Crystal; Symmetry; Case; Method; Remark; Result
AlNi₃; Pm3̄m, No. 221; Oᵢ diffusion; RPBE on rescaled r²SCAN geometries; "not checked against measurements; run without spin, though r2SCAN would give the crystal moments"; "3D migration energy barrier Em without zero-point correction 0.71 eV; activation energy for three-dimensional migration including r2SCAN zero-point energy 0.71 eV"
gaseous Mo(CO)4(CNMe); -; name: tetracarbonyl(methyl isocyanide)molybdenum; PBE0-D3(BJ)//ωB97X-D3(BJ); -; vertical ionisation energy (VIE) 7.62 eV